Calculated properties

We ran HISS on W3Rh (space group Fm-3m) and found that its wavenumber of the lowest-lying optical phonon at the Brillouin zone centre (negative if imaginary) is -124.5 1/cm. We ran DFT-r2SCAN on Ti3Ru (space group Immm) (-2% biaxial strain in the (001) plane) and found that its wavenumber of the lowest-lying optical phonon at the Brillouin zone centre (negative if imaginary) is 175.5 1/cm. We ran DFT-HSE06 on trigonal Bi2ZrCu2 (space group No. 164) and found that its wavenumber of the lowest-lying optical phonon at the Brillouin zone centre (negative if imaginary) is 59.00 1/cm. We ran DFT (LDA) on monoclinic GaAlAsSb (space group No. 9) and found that its wavenumber of the lowest-lying optical phonon at the Brillouin zone centre (negative if imaginary) is 68.20 1/cm. When trigonal Y2LaNC2 (space group No. 164) ((0001) in-plane biaxial strain of -2%) is calculated with DFT-PBEsol, the wavenumber of the lowest-lying optical phonon at the Brillouin zone centre (negative if imaginary) is 107.8 1/cm. When tetragonal Sn4PbSeTe4 (space group No. 107) is calculated with DFT-r2SCAN, the wavenumber of the lowest-lying optical phonon at the Brillouin zone centre (negative if imaginary) is -78.76 1/cm. We ran DFT-PBEsol on orthorhombic B4PAsSb2 (space group No. 38) ((010) in-plane biaxial strain of -1.5%) and found that its wavenumber of the lowest-lying optical phonon at the Brillouin zone centre (negative if imaginary) is 94.78 1/cm, its average κL at room temperature is 181.3 W/mK and its lattice thermal conductivity (κxx + κyy + κzz)/3 at room temperature with one isotope per element is 217.2 W/mK. We ran PET-MAD-S 1.6 (machine-learned potential) on cubic Rb4ClBr3 (space group No. 221) and found that its wavenumber of the lowest-lying optical phonon at the Brillouin zone centre (negative if imaginary) is 34.30 1/cm. When orthorhombic VLi3Se2Te2 (space group No. 35) (with the lattice vectors of Li3NbSe2Te2) is calculated with DFT-PBEsol, the wavenumber of the lowest-lying optical phonon at the Brillouin zone centre (negative if imaginary) is 27.96 1/cm. We ran DFT-PBEsol on orthorhombic PdZr2Si2 (space group No. 71) and found that its wavenumber of the lowest-lying optical phonon at the Brillouin zone centre (negative if imaginary) is 138.2 1/cm, its electron-phonon coupling strength λ is 0.296 and its electron MFP at room temperature is 6.615 nm. We ran DFT-HSE06 on Ti2N (space group R-3m) (on the lattice of Mo2N) and found that its wavenumber of the lowest-lying optical phonon at the Brillouin zone centre (negative if imaginary) is 183.0 1/cm. When orthorhombic AlZr2N3 (space group No. 71) is calculated with DFT-PBEsol, the wavenumber of the lowest-lying optical phonon at the Brillouin zone centre (negative if imaginary) is 150.1 1/cm. We ran SevenNet-l3i5 (machine-learned potential) on tetragonal K2SeCl4 (space group No. 139) (with the lattice vectors of K2TeCl4) and found that its wavenumber of the lowest-lying optical phonon at the Brillouin zone centre (negative if imaginary) is 47.66 1/cm. When monoclinic Rh4Ta3Hf (space group No. 8) is calculated with DFT-PBEsol, the wavenumber of the lowest-lying optical phonon at the Brillouin zone centre (negative if imaginary) is 73.25 1/cm. We ran DFT-PBEsol on KAgH2 (space group C2/m) and found that its wavenumber of the lowest-lying optical phonon at the Brillouin zone centre (negative if imaginary) is 36.18 1/cm. When tetragonal LiK5O2Po (space group No. 123) is calculated with r²SCAN+D3(BJ)-ATM, the wavenumber of the lowest-lying optical phonon at the Brillouin zone centre (negative if imaginary) is 69.54 1/cm, the direction-averaged optical dielectric constant is 3.327 and the zero-frequency electronic refractive index (directional average) is 1.824.